| Formula | Symmetry | Theory | Result |
|---|---|---|---|
| palladium silicide | P4/nmm, no. 129 | MACE-MPA-0 (machine-learned potential) | shear modulus (Hill average) 33.29 GPa; Young's modulus (Hill average) 93.60 GPa; energy relative to the P-62m structure 73.07 meV/atom; Poisson's ratio (Hill average) 0.406; longitudinal speed of sound in a polycrystal 4.851 km/s; transverse speed of sound in a polycrystal 1.929 km/s |
| Hf₄ZnP (hafnium zinc phosphide) | I422, no. 97 | SevenNet-0 (machine-learned potential) | shear modulus (Hill average) 43.84 GPa; Young's modulus (Hill average) 119.3 GPa; elastic constant C11 198.4 GPa; elastic constant C12 110.0 GPa; elastic constant C13 121.7 GPa; elastic constant C33 178.2 GPa |
| LaScS₂ (lanthanum scandium sulfide) | P4/mmm, no. 123 | MACE-MPA-0 (machine-learned potential) | shear modulus (Hill average) 40.47 GPa; Young's modulus (Hill average) 104.2 GPa; elastic constant C11 133.5 GPa; elastic constant C12 82.68 GPa; elastic constant C13 27.93 GPa; elastic constant C33 192.1 GPa |
| intermetallic W₂TaAl | P4₂/mmc, no. 131 | PET-OMAD-S (machine-learned potential) | shear modulus (Hill average) 108.1 GPa; Young's modulus (Hill average) 278.5 GPa; elastic constant C11 428.7 GPa; elastic constant C12 125.7 GPa; elastic constant C13 117.9 GPa; elastic constant C33 393.7 GPa |